Simulation summary

crystal & case & theory & remark & ¹⁷O quadrupolar coupling constant C_Q [MHz] \\
\hline
non-crystalline InGaZnO₄ & O atom (bonded to 1 Ga and 2 Zn at 1.83 to 1.93 Å), defect-free, melt-quenched sample 6 & r²SCAN with semicore states & such values missed their lab check; a learned potential made the glass & 2.75 \\